Computed values

Al4MoTi (P2/m)
functional: PET-OMat-S (machine-learned potential)
G_Hill: 64.16 GPa
isotropic Young's modulus in the Voigt–Reuss–Hill (VRH) scheme: 163.1 GPa